Calculated properties

With RPBE, we obtain for the (301) surface of Cu8As in I4/mmm a DFT-RPBE adsorption energy Ead of molecularly adsorbed O₂ of -0.36 eV.
With RPBE, we obtain for the (017) surface of Pd4Ag3 in Immm a DFT-RPBE adsorption energy Ead of molecularly adsorbed O₂ of -0.45 eV.
Calculations on the (510) surface of Mn3Pd7 in C2/m with RPBE yield a DFT-RPBE adsorption energy Ead of molecularly adsorbed O₂ of -1.24 eV.
Calculations on the (221) surface plane of orthorhombic Pd₃Ag₅ in Cmmm with RPBE yield a DFT-RPBE adsorption energy Ead of molecularly adsorbed O₂ of -0.31 eV.
Calculations on the (100) surface plane of tetragonal Cu₆TaO₈ in I422 with RPBE yield a DFT-RPBE adsorption energy Ead of molecularly adsorbed O₂ of -0.43 eV.
Calculations on the (110) surface plane of tetragonal CuGeAs₂ in I4̄2d with RPBE yield a DFT-RPBE adsorption energy Ead of molecularly adsorbed O₂ of -0.63 eV.
With RPBE, we obtain for the (0001) surface plane of trigonal Pt₃Be₂ in P3̄m1 a DFT-RPBE adsorption energy Ead of molecularly adsorbed O₂ of -1.06 eV.
With RPBE, we obtain for the (001) surface plane of orthorhombic tricopper germanide a DFT-RPBE adsorption energy Ead of molecularly adsorbed O₂ of -0.38 eV.